Computed values

compound & symmetry & method & result \\
\hline
GaHfF7 & P-1 & r²SCAN+rVV10 & density 5.96 g/cm³; energy above competing phases 16 meV/atom; cohesive energy 5.35 eV/atom \\
Nb2Mn3Al & P63/mmc & r²SCAN+rVV10 & density 7.16 g/cm³; energy above competing phases -13 meV/atom; cohesive energy 4.81 eV/atom; states at Fermi level 0.58 per eV per atom \\
Ba$_{2}$Mn$_{2}$Ni$_{5}$ZnGe$_{2}$As$_{2}$ & I4/mmm & r2SCAN & density 6.61 g/cm³; energy above competing phases 84 meV/atom; cohesive energy 4.01 eV/atom; states at Fermi level 0.59 per eV per atom \\
Sc$_{2}$GaTiO$_{6}$ & Ibca & r²SCAN+U & density 4.51 g/cm³; energy above competing phases 59 meV/atom \\